Calculated properties

InGaZnO4 (amorphous, low density, 5.53 g/cm³), O atom (neighbours Ga at 1.83 Å (which has 4 O), Zn at 1.90 Å (4 O), Zn at 1.92 Å (5 O); 2.51 Å from the defect) at interstitial H (charge 0; as H on metal; nearest metals Zn at 1.8 Å, Zn at 1.8 Å, Zn at 2.5 Å, Zn at 2.6 Å and Ga at 2.8 Å)
functional: LAK on r2SCAN geometries
remark: a learned potential made the glass; the structure isn't a minimum in HSE06; this form is never the stable one in HSE06
¹⁷O isotropic hyperfine coupling constant: -17.5 MHz
¹⁷O hyperfine coupling A_xx (smallest-magnitude principal value): -5.4 MHz
intermediate-magnitude principal value of the ¹⁷O hyperfine tensor: -5.6 MHz
principal ¹⁷O hyperfine coupling constant of largest magnitude: -41.7 MHz